Calculated properties

We ran ωB97M-V//ωB97X-D3(BJ) on the gas-phase dissociative ionization e⁻ + InMe2(OtBu) → InMe2 + OtBu⁺ (rearranged) + 2 e⁻ (remark: not checked against measurements) and found that its thermochemical onset at 0 K is 9.31 eV. When the gas-phase dissociative ionization e⁻ + SiH2Et2 → SiH2Et⁺ + C2H5 + 2 e⁻ is calculated with r2SCAN-D4//ωB97X-D3(BJ) (remark: not checked against measurements), the thermochemical onset at 0 K is 10.46 eV. When dissociative electron capture by gaseous PFBr2 to give PBr2⁻ and atomic fluorine is calculated with B2GP-PLYP-D3(BJ)//ωB97X-D3(BJ) (remark: not checked against measurements), the thermochemical onset at 0 K is 3.04 eV. When the reaction TaO2Cl(g) + e⁻ → TaO2⁺(g) + Cl(g) + 2e⁻ is calculated with r2SCAN-D4//ωB97X-D3(BJ) (remark: not checked against measurements), the thermochemical onset at 0 K is 13.32 eV. We ran B2GP-PLYP-D3(BJ)//ωB97X-D3(BJ) on the SiFClI + Cl⁺ + 2e⁻ channel in the electron ionization of gas-phase SiFCl2I (remark: not checked against measurements) and found that its thermochemical onset at 0 K is 17.47 eV. When the gas-phase dissociative ionization e⁻ + IrF2 → IrF⁺ + F + 2 e⁻ is calculated with CCSD(T)//ωB97X-D3(BJ) (remark: not checked against measurements), the thermochemical onset at 0 K is 14.25 eV. We ran r2SCAN-D4//ωB97X-D3(BJ) on the gas-phase dissociative ionization e⁻ + AsH2(NHtBu) → AsH(NHtBu)⁺ + H + 2 e⁻ (remark: not checked against measurements) and found that its thermochemical onset at 0 K is 9.50 eV. When dissociative ionization of gaseous ZrCl4(AsH3) to ZrCl4⁺ + AsH3 + 2e⁻ by electron impact is calculated with PBE0-D3(BJ)//ωB97X-D3(BJ) (remark: not checked against measurements), the thermochemical onset at 0 K is 11.45 eV. We ran B2GP-PLYP-D3(BJ)//ωB97X-D3(BJ) on the gas-phase dissociative electron attachment e⁻ + TaF5(py) → TaF4(py)⁻ + F (py: pyridine) (remark: not checked against measurements; a ground state's spin is unsure) and found that its thermochemical onset at 0 K is 5.39 eV. We ran ωB97M-V//ωB97X-D3(BJ) on the gas-phase dissociative electron attachment e⁻ + BMe(OEt) → BMe + OEt⁻ (remark: not checked against measurements) and found that its thermochemical onset at 0 K is 2.96 eV. When the dissociative attachment process e + GaF2Cl → F⁻ + GaFCl in the gas phase is calculated with ωB97M-V//ωB97X-D3(BJ) (remark: not checked against measurements), the thermochemical onset at 0 K is 1.78 eV. When electron-impact ion-pair formation from gas-phase ReOF giving ReO⁺ and F⁻ is calculated with B2GP-PLYP-D3(BJ)//ωB97X-D3(BJ) (remark: not checked against measurements; a ground state's spin is unsure), the thermochemical onset at 0 K is 11.30 eV. When the gas-phase dissociative electron attachment e⁻ + ZrF3(NMe2) → ZrF3⁻ + NMe2 is calculated with B2GP-PLYP-D3(BJ)//ωB97X-D3(BJ) (remark: not checked against measurements), the thermochemical onset at 0 K is 2.95 eV. When the gas-phase ion-pair formation e⁻ + TeS2 → TeS⁺ + S⁻ + e⁻ is calculated with r2SCAN-D4//ωB97X-D3(BJ) (remark: not checked against measurements), the thermochemical onset at 0 K is 9.34 eV. We ran PBE0-D3(BJ)//ωB97X-D3(BJ) on the gas-phase dissociative ionization e⁻ + YCl2(SMe) → YCl(SMe)⁺ + Cl + 2 e⁻ (remark: not checked against measurements) and found that its thermochemical onset at 0 K is 11.38 eV. We ran PBE0-D3(BJ)//ωB97X-D3(BJ) on the gas-phase ion-pair formation e⁻ + AlMe2(hfac) → AlMe(hfac)⁺ + CH3⁻ + e⁻ (hfac: hexafluoroacetylacetonato) (remark: not checked against measurements) and found that its thermochemical onset at 0 K is 9.57 eV. We ran CCSD(T)//ωB97X-D3(BJ) on the gas-phase ion-pair formation e⁻ + MoCpH → MoH⁺ + Cp⁻ + e⁻ (remark: not checked against measurements; some of this molecule's thresholds have a large triples correction; a ground state's spin is unsure) and found that its thermochemical onset at 0 K is 9.08 eV. When the MoH2 + Cl⁺ + 2e⁻ channel in the electron ionization of gas-phase MoH2Cl is calculated with ωB97M-V//ωB97X-D3(BJ) (remark: not checked against measurements), the thermochemical onset at 0 K is 16.96 eV. We ran r2SCAN-D4//ωB97X-D3(BJ) on the gas-phase reaction e + WO → O⁺ + W + 2e (remark: not checked against measurements; includes a large, rough spin-orbit shift; a ground state's spin is unsure) and found that its thermochemical onset at 0 K is 20.62 eV. We ran B2GP-PLYP-D3(BJ)//ωB97X-D3(BJ) on dissociative ionization of gaseous Ti(SH)4 by electron impact to give Ti(SH)3 + SH⁺ + 2 e⁻ (remark: not checked against measurements) and found that its thermochemical onset at 0 K is 13.65 eV. We ran PBE0-D3(BJ)//ωB97X-D3(BJ) on the gas-phase dissociative ionization e⁻ + CClBrI → CClBr⁺ + I + 2 e⁻ (remark: not checked against measurements) and found that its thermochemical onset at 0 K is 10.69 eV. When the gas-phase dissociative electron attachment e⁻ + AlH2(NMe3) → AlH2⁻ + NMe3 is calculated with PBE0-D3(BJ)//ωB97X-D3(BJ) (remark: not checked against measurements), the thermochemical onset at 0 K is 0.20 eV. When the gas-phase dissociative electron attachment e⁻ + TaCl4(dmae) → TaCl4⁻ + dmae (dmae: 2-dimethylaminoethoxo) is calculated with PBE0-D3(BJ)//ωB97X-D3(BJ) (remark: not checked against measurements; the double hybrid and the other functionals disagree; a ground state's spin is unsure), the thermochemical onset at 0 K is 2.90 eV. When the gas-phase dissociative ionization e⁻ + GeCl2(SMe2) → GeCl(SMe2) + Cl⁺ + 2 e⁻ is calculated with PBE0-D3(BJ)//ωB97X-D3(BJ) (remark: not checked against measurements), the thermochemical onset at 0 K is 16.96 eV.